## Ba<sub>16</sub>LaAg<sub>8</sub>Sc<sub>7</sub>O<sub>32</sub> (111) surface (I4/mmm)
DFT (r2SCAN) results
surface energy γ: 0.81 J/m^2

## BiInTe (201) surface (Pnma)
DFT (r2SCAN) results
remark: may be polar
surface energy γ: 0.38 J/m^2

## Sb<sub>4</sub>(BO<sub>4</sub>)(PO<sub>4</sub>)<sub>3</sub> (001) surface (Cm)
r²SCAN+rVV10 results
remark: perhaps lowered by a distortion
surface energy γ: 0.45 J/m^2

## Dy3Co3Cu (Cmcm), (011) surface
DFT (r2SCAN) results
surface energy γ: 1.45 J/m^2

## AlSbI<sub>6</sub> (22-1) surface (C2/m)
r²SCAN+rVV10 results
surface energy γ: 0.13 J/m^2

## Mg<sub>5</sub>Te<sub>4</sub>S (210) surface (I-4)
r²SCAN+rVV10 results
surface energy γ: 0.51 J/m^2

## Sr<sub>4</sub>Ga<sub>3</sub>Ge (001) surface (Pmm2)
r²SCAN+rVV10 results
surface energy γ: 0.48 J/m^2

## TaV3C (Pnma), (212) surface
DFT (PBEsol) results
surface energy γ: 3.17 J/m^2